Calculated properties

formula  case  method  remark  result
C–H bond scission in CH* to give C* and H* on Rh(211) at a precoverage of 5.6 C/nm²  slab cell with a surface area of 1.07 nm²  rev-vdW-DF2  this method missed its lab check on clean surfaces' barriers; the layer has a lower arrangement that the search missed; the surface itself rearranges; counts from the reactant's rearranged layer  difference in gas-referenced transition-state energy between the covered and clean surfaces (covered − clean) 0.68 eV
germanium (space group Fd-3m) with a substitutional vanadium concentration of 1.4×10²¹ atoms/cm³ (3.12 at.%)  periodic charge-neutral doping, pristine r2SCAN lattice constants, SOC not included, using the L-valley conduction band edge  LAK on r²SCAN geometries  the same calculation in HSE06 missed its lab check  calculated bandgap shift upon doping, measured between the host-like band edges 0.300 eV